DFT results

When W2VSe4Te2 (P3m1) is calculated with rVV10, the volume is 23 Å³/atom.
We ran MACE-MPA-0 (machine-learned potential) on TiMo2Pt (F-43m, No. 216) and found that its lowest optical phonon at the zone centre (negative if imaginary) is 133.7 cm⁻¹.
When BaCd2O3 (P-3m1, No. 164) is calculated with DFT-PBEsol, the electron effective mass is 0.23 m_e.
When LiCa2PSe (P4/mmm) (-1.5% biaxial strain in the (001) plane) is calculated with DFT-PBEsol, the calculated band gap is 1.2 eV.
We ran r2SCAN+D4 on Ba6MgZnO8 (R32, No. 155) (remark: doubtful) and found that its hole mass (harmonic mean over directions) is 1.140 m_e.
We ran DFT (r2SCAN) on HfZrN2Se (C2/m) and found that its electron effective mass is 0.42 m_e.
We ran DFT-PBEsol on Lu3N2 (R-3m) and found that its resistivity times mean free path, ρλ (along c) is 58.60 10⁻¹⁶ Ω m².
When ScBiS3 (R3c, No. 161) is calculated with PET-OMAD-S (machine-learned potential), the volume is 23 Å³/atom.
We ran optB86b-vdW on SrZn2GaSi (I4mm) (+0.8% uniaxial strain along [100]) and found that its density of states within about 0.2 eV of the Fermi level is 0.254 states/eV per atom.
When V2Rh (Fd-3m, No. 227) is calculated with hybrid DFT (HSE06), the formation energy is -0.3 eV/atom.
When TeI3 (Cm, No. 8) is calculated with HSE06+D3, the density is 4.715 g/cm³, the mean distance to the nearest neighbour is 2.845 Å, the lattice constant a is 7.573 Å, the lattice constant b is 12.67 Å, the lattice constant c is 7.988 Å and the β of the conventional cell is 110.9 °.
We ran hybrid DFT (HSE06) on ScAgCuIn (F-43m, No. 216) (-2% biaxial strain in the (001) plane) (remark: without LO-TO splitting) and found that its highest zone-center phonon is 220 cm-1.
When CsKSe (P4/nmm, No. 129) is calculated with hybrid DFT (HSE06), the calculated smallest direct gap is 2.894 eV.
We ran hybrid DFT (HSE06) on Mg4OTe3 (R3m, No. 160) and found that its calculated smallest direct gap is 1.559 eV.
When Na2AuBi (Cmcm, No. 63) is calculated with SevenNet-0 (machine-learned potential) (remark: without LO-TO splitting), the highest zone-center phonon is 154 cm-1.
We ran DFT (LDA) on CsMgSb (P4/nmm, No. 129) and found that its bulk modulus is 25 GPa.
We ran DFT (r2SCAN) on brownmillerite Sr2In2O5 (Ima2) (+1.6% uniaxial strain along [100], other dimensions held) and found that its calculated smallest direct gap is 1.405 eV.
When TiZr2S2Se4 (C2/m, No. 12) (+2.25% biaxial strain in the (010) plane) is calculated with r2SCAN+D3(BJ) (remark: without LO-TO splitting), the highest zone-center phonon is 316 cm-1.
We ran DFT (LDA) on Zn2GaPN4 (I-4, No. 82) and found that its elastic Debye temperature is 662.3 K.
When In2Ga2AsP3 (Pmm2, No. 25) is calculated with PBEsol0, the calculated smallest direct gap is 2.096 eV.
When Zn4SiGeO8 (F-43m, No. 216) is calculated with DFT (r2SCAN), the volume is 10 Å³/atom.
When Re3Ga (Fm-3m, No. 225) is calculated with DFT (LDA), the lowest optical phonon at the zone centre (negative if imaginary) is 70.56 cm⁻¹.
We ran TPSS on RhAl3 (P63/mmc) and found that its volume is 15 Å³/atom.
We ran hybrid DFT (HSE06) on InSn (P4/mmm) (+2% uniaxial strain along [100]) (remark: doubtful: the k-mesh, or the interpolation on it, may be too coarse) and found that its energy relative to the unstrained cell is 2.702 meV/atom and its uniaxial stress, positive in tension is 1.411 GPa.
We ran rVV10 on TlInCl4Br2 (P1, No. 1) and found that its electron effective mass is 0.51 m_e.
When KBaOH (P4/nmm, No. 129) is calculated with DFT (r2SCAN), the calculated smallest direct gap is 1.434 eV.
When LaIr3B2 (P6/mmm) is calculated with hybrid DFT (HSE06) (remark: doubtful: it relaxed to a cell whose proportions differ from the given one's by over 8%; without LO-TO splitting), the highest zone-center phonon is 666 cm-1.
When InAl3As4 (Pm, No. 6) is calculated with GLLB-SC, the calculated band gap is 2.1 eV.
When Y2Si3 (Fdd2, No. 43) is calculated with DFT-PBEsol, the resistivity at 300 K is 48 μΩ cm.
We ran DFT (r2SCAN) on CaZnSSe (Pmm2, No. 25) (remark: doubtful) and found that its hole mass (harmonic mean over directions) is 1.472 m_e.
We ran DFT-PBEsol on In3GaP2Sb2 (Cm, No. 8) and found that its transverse speed of sound in a polycrystal is 2.260 km/s and its elastic Debye temperature is 246.2 K.
When Sn2GeSi5 (P3m1, No. 156) (+1.6% biaxial strain in the (0001) plane, other dimensions held) is calculated with DFT (r2SCAN), the density of states within about 0.2 eV of the Fermi level is 0.038 states/eV per atom, the energy relative to the unstrained cell is 6.744 meV/atom and the mean in-plane stress, positive in tension is 2.756 GPa.